DFT results

Fe3Co2Rh3 (R-3m), start: r²SCAN | G₀W₀@r2SCAN | excited-electron lifetime at 2 eV from one-shot GW: 2.0 fs | G0W0 electron inelastic mean free path at 2 eV: 0.9 nm | quasihole lifetime at 2 eV from one-shot GW: 6.4 fs | hot-hole inelastic mean free path λ_h at 2 eV from one-shot GW: 1.6 nm | G0W0 electron inelastic mean free path at 5 eV: 1.0 nm | ratio of majority-spin to minority-spin electron inelastic mean free paths at 2 eV (G0W0): 30.9